Computed values

ωB97M-V//ωB97X-D3(BJ) gives the gas-phase dissociation CH2CHO⁺ (rearranged) → HCO + CH2⁺ (parent molecule: vinoxy radical) (remark: not checked against measurements) a fragmentation energy at 0 K of 5.51 eV.

r2SCAN-D4//PBE0-D3(BJ) gives the gas-phase reaction PtMe2(tmeda) → PtMe(tmeda) + Me (tmeda: tetramethylethylenediamine) (remark: not checked against measurements) a ΔH_diss(298 K) of the bond of 293.1 kJ mol⁻¹.

RPBE//rev-vdW-DF2 gives Al(CH3)2ClF/Al3Ti(110) (Al-terminated) (remark: the same calculation in rev-vdW-DF2 missed its lab check) a formation energy referenced to solid Al and gas-phase CH4, HCl, HF and H2 of -2.00 eV.

r2SCAN+rVV10 gives the reaction O-[C6H11]* + Ru(EtCp)2 → O-Ru(EtCp)* + [C6H11]EtCp (Ru(EtCp)2 = bis(ethylcyclopentadienyl)ruthenium) at a full inhibitor layer of 3-hexyne (bound by hexyne + H* → C6H11*; 2.7 per nm²) on amorphous TiO2 with 4.1×10¹⁴ OH/cm² (A = 1.46 nm² per cell) (remark: an unconfirmed saddle; one patch of a glass that a learned potential made) a Bader charge of the reacting O atom at the transition state of -1.18 e and a Bader charge of the reacting Ru atom at the transition state of 0.81 e.

r2SCAN+rVV10 predicts that a threefold-coordinated Ga with a dangling bond, bonded to two As and one O, near the interface of Al2O3 on the Ga-terminated GaAs(001) surface (0.8 Å into the GaAs from interface 1, the upper cation-terminated (001) face of GaAs against Al2O3, total charge 0, reaction: Ga• + H2O → Ga-OH + H) (remark: one path at one site in one model; the released atom ends up bonded, not free; an end point may not be fully relaxed; the products have a lower arrangement; not checked against measurements) has a reverse barrier of 0.34 eV.

DFT (r2SCAN) gives an In atom (bonded to 6 O; 3.38 Å from the defect) at an O vacancy holding two H (charge 0; as two H on metals; the missing O was bonded to 1 In and 2 Ga; nearest metals Ga at 1.6 Å, In at 2.2 Å, Ga at 2.5 Å, Zn at 2.9 Å and Ga at 3.6 Å) in a-InGaZnO4 at a low density of 5.53 g/cm³ (remark: not checked against measurements; a learned potential made the glass; with the core hole its sign may differ) an initial-state chemical shift of the In 1s binding energy from its mean in the defect-free film of -0.07 eV and an initial-state chemical shift of the In 1s XPS binding energy from the same atom's defect-free value of -0.12 eV.

PBE0-D3(BJ)//ωB97X-D3(BJ) gives gaseous CoH(OH)(CO)2(NO) (remark: spin-contaminated) a spin-splitting energy E(S = 1) − E(S = 0) of 32.5 kJ mol⁻¹.

a collision-limit estimate on CCSD(T)//PBE0-D3(BJ) gives the gas-phase reaction MgCp(hmds) → MgCp + hmds (hmds: bis(trimethylsilyl)amido) (remark: not checked against measurements) a common logarithm of an upper bound on the high-pressure-limit rate constant in s⁻¹ at 200 °C of -25.7, a common logarithm of an upper bound on the high-pressure-limit rate constant in s⁻¹ at 300 °C of -17.8 and a common logarithm of an upper bound on the high-pressure-limit rate constant in s⁻¹ at 400 °C of -12.3.

optB88-vdW//rev-vdW-DF2 predicts that Rh(C2H4)* dissociation to Rh* + C2H4* over Al/Rh-terminated RhAl(110) (remark: the same calculation in rev-vdW-DF2 missed its lab check) has an Ea from the adsorbed reactant of 0.69 eV.

rev-vdW-DF2 predicts that adsorbed CH2CH2CH2C on Ir(111) has a shortest adsorbate-to-substrate C–Ir bond distance of 2.02 angstrom and a d_max(C-C) within the adsorbate of 1.55 angstrom.

HSE06 on r2SCAN geometries predicts that a Zn atom (bonded to 4 O at 1.86 to 2.06 Å) in amorphous Ga-Zn mixed oxide with a molar Ga-to-Zn ratio of 1:5 (non-defective cell, melt-quench realization 2) (remark: such values missed their lab check; a learned potential made the glass) has a ⁶⁷Zn C_Q of 27.4 MHz.

hybrid DFT (HSE06) gives wurtzite AlN co-doped with Be (25% of cation sites) and Ti (25% of cation sites) (0 GPa, Al24Be12Ti12N48 quasirandom supercell, single configuration) (remark: linear only in small strains) a c-axis longitudinal acoustic velocity with piezoelectric stiffening of 7.98 km/s.